Simulation summary

- La6As2TeSe3 in C2/m, no. 12: r2SCAN+rVV10 unscreened Drude plasma energy 3.57 eV, smallest principal value of unscreened ħω_p 3.21 eV, energy of the lowest plasmon mode 1.62 eV, above-plasmon transparency window width 0.00 eV, fraction of incident sunlight absorbed by an opaque specimen 56 %, luminous transmittance T_lum for a 10 nm thin film 72 %